First-principles data

Formula, Symmetry, System, Theory, Computed band gap [eV]
Sn₃S, "Pmm2, No. 25", -, HSE06, 0.00
Ba₂HfOS₃, "Immm, No. 71", biaxially strained by +0.5% in the (001) plane, evGW0@r2SCAN, 3.24
CsTiSe₂, "C2/c, No. 15", biaxially strained by -3% in the (100) plane, r2SCAN, 0.90
B₂Cl₃I₃, "P-6, No. 174", pressure: 1.5 GPa, r2SCAN+D3(BJ), 2.75
Fe₂PdAl₂B₂, "Cmmm, No. 65", biaxially strained by -0.8% in the (001) plane, HISS, 0.00
MnCu₂TeO₆, "R3, No. 146", biaxially strained by -0.75% in the (0001) plane, PBEsol, 0.00
C₆H₆BFO₂, "P2₁/c, No. 14", "biaxially strained by +2% in the (010) plane, cell otherwise fixed", RS-DDH, 6.66
C₁₂H₁₂Cl₄N₂Ni, "P-1, No. 2", lattice fixed to that of C₁₂H₁₂Cl₄N₂Pd, rVV10, 0.57
SnPb4Se5, R-3m, +1.2% uniaxial strain along [1-100], HSE06, 0.45
FeHgO, "C2/m, No. 12", ferromagnetically ordered, HSE06, 0.00
KLaSe₂, "R-3m, No. 166", lattice fixed to that of KSmSe₂, OFR2, 2.22
In₂Cu₂BiSb, "P-4m2, No. 115", -, HSE06, 0.00
CoPSe (cobalt phosphoselenide), "P2₁/c, No. 14", -, HSE06, 0.92
BaZnPbGa2, Imm2, -, HSE06, 0.00
Ba2ScAl3O8, P3, -, HSE06, 5.30
HfSnSi₂O₈, "I-4m2, No. 119", -, vdW-DF2, 1.76
LiZrCoSi, "F-43m, No. 216", -, PBEsol, 1.28
Cs₃Na₆SbAs₂O₁₂, "I222, No. 23", -, HSE06, 4.63
Sc2Pd3Ag, P4mm, +2% biaxial strain in the (001) plane, LDA, 0.00
C₇H₆N₄S₃, "P-1, No. 2", -, GW (G0W0@PBEsol), 3.80
MoPt₂Se₃Te₃, "P3m1, No. 156", -, r2SCAN+rVV10, 0.00
NaAu3GeTe4, P-43m, -, HSE06, 0.00
HfTaSnS₆, "P3m1, No. 156", -, SCAN, 0.00
Co₂AgSn₄, "R-3m, No. 166", -, r2SCAN, 0.00